DFT results

Within optB88-vdW//rev-vdW-DF2, the reaction HiPr-amd* → iPr-amd* + H* on Si-terminated NiSi2(111) (HiPr-amd: N,N'-diisopropylacetamidine, iPr-amd: N,N'-diisopropylacetamidinate) (remark: the same calculation in rev-vdW-DF2 missed its lab check) is found to have an intrinsic activation energy of the surface step, from the adsorbed reactant of 0.77 eV and an E$_a$,app (from the gas-phase reactant) of -0.77 eV.

Mg replacing Ga complexed with interstitial F in wurtzite GaN (charge -2) was studied in DFT (r2SCAN) (remark: such values missed their lab check), where its N 1s initial-state CLS (binding-energy scale, perfect-crystal reference) of one atom at a distance of 2.0 Å from the defect centre equals -1.82 eV, its ΔE$_B$(N 1s) relative to the perfect crystal (initial state, mean of 2 atoms 2.1 Å from the defect centre) equals -1.96 eV, its initial-state N 1s core-level binding energy shift relative to pristine bulk for an atom 3.0 Å from the defect center (3rd highest value among 3 inequivalent site types at that distance) equals -1.41 eV, its N 1s BE(defective) − BE(pristine), initial state only, single atom, 2nd highest value of 3 kinds of site at 3.0 Å from the defect centre equals -1.13 eV and its average N 1s BE shift vs. the defect-free crystal in the initial-state approximation (2 atoms 3.0 Å from the defect centre, highest-valued of 3 groups at this distance) equals -1.06 eV.

a single Sb-for-Mo substitution in the uppermost atomic plane of Mo(110) was studied in rev-vdW-DF2, where its height of the antimony atom over the uppermost atoms of the pristine surface equals 0.54 Å, its distance of Sb from the ideal lattice position equals 0.54 Å, its d$_{min}$(Sb–Mo) equals 2.86 Å, its q$_{Bader}$(Sb) equals -0.41 e and its Δr$_{max}$ (host atoms) equals 0.10 Å.

Within DFT-PBEsol, polar o-ZrO$_2$ with 6.25% of the cations replaced by Sb and 1.56% of the O sites left vacant as compensation (stress-free, one quasi-random Zr30Sb2O63 cell, uniform polarization reversal with the polar and spacer layers swapping roles) (remark: not checked against measurements) is found to have a polarization switching barrier of 45.8 meV per formula unit, a total energy change on polarization reversal with the dopant configuration frozen of 22.8 meV per formula unit and a half the switched polarization along c of 46.8 μC/cm².

Within r²SCAN with half a core hole, an O atom (neighbours Ga at 1.82 Å (which has 4 O), Ga at 1.97 Å (4 O), In at 2.13 Å (6 O), Zn at 2.30 Å (5 O)) in In-Ga-Zn oxide (amorphous, 2:2:1 metal atomic ratio) (defect-free, quenched sample 4, 1 eV broadening, energy scale calibrated to ZnO's measured peak) (remark: not checked against measurements; a learned potential made the glass) is found to have an O K-edge XAS peak cross-section (1st of 4 peaks) of 1.07 Mb, a peak absorption cross section at the oxygen K edge (2nd peak out of 4) of 0.99 Mb, a maximum cross-section of the 3rd of 4 peaks in the O K-edge absorption spectrum of 0.60 Mb and an O K-edge XAS intensity at the top of peak 4 of 4 (as a cross section) of 0.53 Mb.

F/W$_2$N(001) (single adatom, clean surface, tetragonal β-Mo$_2$N structure type) was studied in RPBE (remark: not checked against measurements; the surface is metastable, as it has a lower form), where its adatom adsorption energy, E$_{ads}$ = E(slab+atom) − E(slab) − E(atom) equals -5.223 eV.

Within RPBE//rev-vdW-DF2, the reaction Co(EtCp)2* → Co(cyclo[C(CHCH3)CHCHCHCH])(EtCp)* + H* on Al/Co-terminated CoAl(110) precovered with 1.9 CH3CH(CH2)CH3 per nm² (1.6 nm² cell) (remark: the program warned about an electronic state; the reactant is unbound in this method, so this means little) is found to have an intrinsic activation energy of the surface step, from the adsorbed reactant of 1.14 eV.

Within RPBE//rev-vdW-DF2, the elementary step CHNH* + * → CNH* + H* on Mo$_5$Si$_3$(110) with Si termination (remark: not checked against measurements) is found to have a ΔE$_{rxn}$ (species adsorbed separately) of 0.29 eV.

rutile TiO2 with 1 Te for Ti in 8 formula units (stress-free, space group Cm, the ideal rutile cell's axes a ≤ b) was studied in PBEsol on r²SCAN+rVV10 geometries (remark: not checked against measurements), where its average Born effective charge of Ti along the a axis equals 6.03 e, its average Born effective charge of Ti along the b axis equals 6.03 e, its mean Ti Born charge Z* parallel to the c axis equals 7.75 e, its average Born effective charge of Te along the a axis equals 6.13 e, its average Born effective charge of Te along the b axis equals 6.13 e and its mean Te Born charge Z* parallel to the c axis equals 7.98 e.

Within DFT-PBEsol, a random distribution of silicon vacancies in TiSi$_2$ (Fddd) (2.9 per 100 lattice sites, or 4% of the Si sites) is found to have a minimum Ti–Ti nearest-neighbor distance of 3.08 Å, a shortest Ti–Si distance of 2.50 Å and a minimum Si–Si nearest-neighbor distance of 2.42 Å.

Within RPBE + harmonic transition-state theory on rescaled r²SCAN geometries and vibrations, N migration by the interstitial mechanism in IrAl (Pm-3m) (under 1 bar of N2, as if the solution stayed dilute and no compound formed) (remark: not checked against measurements; the real crystal is probably full of vacancies, unlike this ideal one) is found to have a base-10 logarithm of the permeability in atoms per meter per second at 100 °C of -33.6, a base-10 logarithm of the permeability in atoms per meter per second at 400 °C of -10.4 and a base-10 logarithm of the permeability in atoms per meter per second at 800 °C of 0.4.

Within r²SCAN+rVV10, an unsupported 8-cation-layer ZrO$_2$ (110) slab cleaved from the monoclinic P21/c phase (with 3 × (O added as a peroxide) on each face per 39 Å² cell) (remark: not checked against measurements) is found to have a mean Bader charge of the cations in cation layer 1, counted inward from the surface and averaged over the two faces of 2.62 e, a mean Bader charge of the cations in cation layer 2, counted inward from the surface and averaged over the two faces of 2.66 e, a mean Bader charge of the cations in cation layer 3, counted inward from the surface and averaged over the two faces of 2.67 e and a mean Bader charge of the cations in cation layer 4, counted inward from the surface and averaged over the two faces of 2.67 e.

Within PBEsol ΔSCF on r²SCAN+rVV10 geometries, a surface O atom (bonded to H and 2 Al, and to Al of the adsorbate; donating 2 H bonds to O; level with the adsorbate-free surface's top heavy atom; one of 3 alike) beside intact adsorbed AlBr3 on hydroxylated α-Al$_2$O$_3$(0001) (15.3 bridging OH/nm²) (coverage 0.73 per nm²) (remark: its lab check passed, but had no case like this) is found to have a binding energy E$_b$ of the oxygen 1s level with respect to the vacuum level of the surface without adsorbates (calibrated to one measured line) of 536.18 eV and an O 1s chemical shift referenced to the substrate's own O 1s line of 1.84 eV.

A full inhibitor layer of 1,3-diisopropylimidazol-2-ylidene (bound by IiPr → IiPr*) on bare Cu(111) (1.48 nm² cell, 1.3 molecules per nm²) was studied in r²SCAN+rVV10 (remark: this method missed its lab check on layers' densities and losses), where its mean energy of reaction per molecule equals -2.21 eV and its reaction energy of putting back the most weakly held molecule equals -2.13 eV.

Within LC-ωPBE-D3(BJ)/SMD//B3LYP-D4 with no outer waters, the aqueous conversion of [Sr(HPO4)(H2O)7] (square antiprismatic, singlet, ligand bound by 1 phosphoryl O, protonated at phosphoryl O) to [Sr(HPO4)(H2O)6] (dodecahedral, singlet, ligand bound by 2 phosphoryl O, protonated at phosphoryl O) (balanced by liquid water; ligand, in any protonation state: phosphate) (remark: not checked against measurements) is found to have a change in standard Gibbs free energy at 25 °C of 1.6 kJ mol⁻¹.

Within DFT (r2SCAN), the 11 non-hydroxyl O atoms (those within 4 Å of the defect) at interstitial H (charge +1; as a hydroxyl; nearest metals In at 2.5 Å, In at 2.6 Å, Ga at 2.6 Å, In at 2.6 Å and In at 2.7 Å) in amorphous In-Ga oxide (In:Ga = 2:1) (remark: not checked against measurements; a learned potential made the glass; without the cell's charged background, about 0.2 eV higher per unit of positive charge) is found to have a mean initial-state O 1s core-level shift (CLS) in binding energy vs. the same atoms without the defect of 0.15 eV.

A Zn atom (bonded to 4 O; 3.53 Å from the defect) at an O vacancy (charge 0; the missing O was bonded to 2 In, 1 Ga and 1 Zn; nearest metals Zn at 1.4 Å, In at 2.3 Å, In at 2.4 Å, Ga at 2.4 Å and Zn at 3.5 Å) in In-Ga-Zn oxide (amorphous, 2:1:1 metal atomic ratio) was studied in LAK on r²SCAN geometries (remark: such values missed their lab check; a learned potential made the glass; it may ionize in a larger cell), where its electric quadrupole interaction constant C_Q(⁶⁷Zn) equals 21.2 MHz.

The reaction InCl* + F* + SiCl4(g) → InCl2* + SiFCl3(g) at a top In atom (originally bonded to 3 O and 3 F) on fluorine-terminated bixbyite-type In$_2$O$_3$(111) with a F surface density of 3.4 nm⁻² (1.78 nm² cell) was studied in HSE06-D3(BJ)//r²SCAN+rVV10 (remark: not checked against measurements; a state may be metastable), where its ligand uptake energy (negative = exothermic) equals -0.95 eV.

An O atom (neighbours Ga at 1.86 Å (which has 4 O), Zn at 2.01 Å (3 O), Zn at 2.04 Å (4 O), In at 2.56 Å (6 O); 2.45 Å from the defect) at an O vacancy (charge +2; the missing O was bonded to 2 Ga and 2 Zn; nearest metals Zn at 2.1 Å, Ga at 2.3 Å, Ga at 2.4 Å, Zn at 2.4 Å and Ga at 2.9 Å) in low-density non-crystalline InGaZnO$_4$ (mass density 5.53 g/cm³) was studied in HSE06 ΔSCF on r²SCAN geometries (remark: not checked against measurements; a learned potential made the glass; without the cell's charged background, about 0.2 eV higher per unit of positive charge), where its E$_B$(O 1s) − ⟨E$_B$(O 1s, defect-free film)⟩ equals 0.03 eV.

The reaction C11H19O2* + H2O → Hthd + OH* at a full inhibitor layer of 2,2,6,6-tetramethyl-3,5-heptanedione (enol) (bound by Hthd + OH* → C11H19O2* + H2O; 1.4 per nm²) on amorphous SiO$_2$ with 4.1 OH/nm² (1.45 nm² cell, gas at 10 Pa) was studied in transition-state theory on ωB97M-V//r²SCAN+rVV10 (remark: r2SCAN+rVV10 missed its lab check on layers' densities and losses; one patch of a glass that a learned potential made; the reference surface relaxed to a lower form; the slab has a lower form), where its Arrhenius activation energy of the reaction from the adsorbed state at 250 °C equals 1.26 eV, its lg(k/s⁻¹) for the reaction starting from the adsorbed state, 250 °C equals -1.0, its log10 of the rate constant of the reverse reaction in s⁻¹ at 250 °C equals 0.9, its activation energy from the local Arrhenius slope for gaseous product desorption at 250 °C equals 0.70 eV, its log10 of the rate coefficient for desorption of the gaseous product in s⁻¹ at 250 °C equals 11.4 and its log10 of the reaction probability per impingement at T = 250 °C equals -13.2.

the gas-phase reaction MoCp2 + HOSiH2OSiH2OH → MoH(OSiH2OSiH2OH)Cp2 (second reactant: a molecular model of a pair of neighbouring silanols; surface modeled: silica) was studied in ωB97M-V//ωB97X-D3(BJ) (remark: not checked against measurements; a proton relay through the neighboring OH wasn't searched, and can be far lower), where its enthalpy of activation at 298 K (triplet pathway, from separated reactants) equals 70.5 kJ mol⁻¹.

gaseous BMe(NH3)⁺ (doublet, cation of: ammine(methyl)boron) was studied in ωB97X-D3(BJ), where its Hirshfeld charge on B equals 0.29 e, its total Hirshfeld charge of the methyl group equals 0.10 e, its Hirshfeld charge of the ammine ligand equals 0.61 e, its Hirshfeld atomic spin population of boron equals 0.78, its Hirshfeld spin population of the methyl group equals 0.11 and its net Hirshfeld spin of the NH3 fragment equals 0.12.

Within r²SCAN+rVV10, wurtzite AlN co-doped with Zn (8.33% of cation sites) and Hf (8.33% of cation sites) ((0001) film at +2% biaxial strain, one quasi-random Al40Zn4Hf4N48 cell) is found to have an effective coordination number around Al of 4.0, a mean bond length of aluminum atoms of 1.911 Å, an effective coordination number around Zn of 3.9, a mean bond length of zinc atoms of 2.058 Å, an effective coordination number around Hf of 4.1 and a mean bond length of hafnium atoms of 2.055 Å.

Within PBE0-D4//rev-vdW-DF2, solid W(C6H9N2O)2O2 (C6H9N2O has SMILES CC(C)([O-])n1cccn1) (molecular crystal, space group Cc, 2 formula units per primitive cell, hypothetical packing copied from the Mo analogue) (remark: the same calculation in rev-vdW-DF2 missed its lab check on differences between like compounds) is found to have a static energy of sublimation ΔE$_{sub}$, phonons and molecular vibrations excluded of 158.7 kJ mol⁻¹, an enthalpy of sublimation at 298 K, estimated as the static sublimation energy minus 2RT of 153.8 kJ mol⁻¹ and a ΔE$_{disp}$ (D4 part of the static sublimation energy) of 120.7 kJ mol⁻¹.

H interstitial in amorphous In-Ga-Zn-O (In:Ga:Zn = 2:1:3) (162-atom sample no. 5) was studied in hybrid DFT (HSE06) (remark: a learned potential made the glass; not checked against measurements; the RPA puts such levels lower in energy), where its depth of the (+1/-1) level below the conduction band edge with each charge state at its most stable site and only the hydride counted at -1 equals -0.96 eV and its (+1/-1) charge transition level below the conduction band minimum, between the most stable site of each charge state equals -0.86 eV.

aqueous-phase scission of the silicon–germanium bond in SiHF$_2$-GeH$_3$ (a molecular model for SiGe) by HF (3 further explicit waters, etchant at 1 mol/L, associative path) was studied in ωB97M-V/SMD//B3LYP-D4 (remark: this method missed its lab check; ωB97M-V's barriers for Ge and SiGe are far above those from measured etch rates), where its electronic part (gas phase) of the Gibbs activation barrier at 25 °C equals 62.8 kJ mol⁻¹, its continuum solvation component of the Gibbs free energy barrier at 25 °C equals -44.1 kJ mol⁻¹, its zero-point component ΔE$_{ZPE}$ of the Gibbs activation energy at 25 °C equals 0.9 kJ mol⁻¹, its thermal enthalpy correction to ΔG‡ (excluding ZPE) at 25 °C equals 3.1 kJ mol⁻¹ and its −TΔS‡ at 25 °C equals 41.5 kJ mol⁻¹.

Within a collision-limit estimate on CCSD(T)//PBE0-D3(BJ), the gas-phase reaction AsCl2 → AsCl + Cl (remark: not checked against measurements) is found to have an upper-limit estimate of log10(k$_∞$ / s⁻¹) at T = 200 °C of -16.7, an upper-limit estimate of log10(k$_∞$ / s⁻¹) at T = 300 °C of -11.1 and an upper-limit estimate of log10(k$_∞$ / s⁻¹) at T = 400 °C of -7.1.

Within B2GP-PLYP-D3(BJ)//ωB97X-D3(BJ), the gas-phase electron-impact dissociative ionization CF$_3$NO + e⁻ → O⁺ + CF$_3$N + 2e⁻ (parent molecule: trifluoronitrosomethane) (remark: this method's mean absolute error is over its lab check's limit) is found to have a thermodynamic threshold (T = 0 K) of 18.49 eV.

Tetrakis(dimethylamido)molybdenum adsorbed on a full inhibitor layer of acetic acid (bound by AcOH → C2H3O2* + ½ H2; 5.6 per nm²), less one molecule per cell, on bare TiN(100) (1.78 nm² cell) was studied in optB88-vdW//r²SCAN+rVV10 (remark: not checked against measurements; its electronic state is in doubt), where its adsorption energy of the intact molecule, negative when bound equals -1.32 eV.

Within rev-vdW-DF2, CH$_3$CH(CH$_3$)O* -> CH$_3$C(CH$_3$)O* + H* on γ-TiAl(110) with Al termination (remark: this method missed its lab check) is found to have an intrinsic activation energy of the surface step, from the adsorbed reactant of 1.57 eV.

the silyl-transfer reaction ScCl$_3$ + Si$_2$H$_6$ → Sc(SiH$_3$)Cl$_2$ + SiH$_3$Cl in the gas phase was studied in CCSD(T)//ωB97X-D3(BJ) (remark: not checked against measurements), where its enthalpy of reaction at 298 K equals 134.8 kJ mol⁻¹.

the aqueous conversion of [Te(C6H5O7)(OH)4]⁻ (octahedral, singlet, ligand bound by 1 alcohol O and 1 carboxyl O, protonated at carboxyl O) to [TeO(C6H5O7)(OH)2]⁻ (octahedral, singlet, ligand bound by 1 alcohol O and 2 carboxyl O, protonated at carboxyl O) (balanced by liquid water; ligand, in any protonation state: citrate) was studied in LC-ωPBE-D3(BJ)/SMD//B3LYP-D4 with no outer waters (remark: not checked against measurements), where its change in standard Gibbs free energy at 25 °C equals -7.3 kJ mol⁻¹.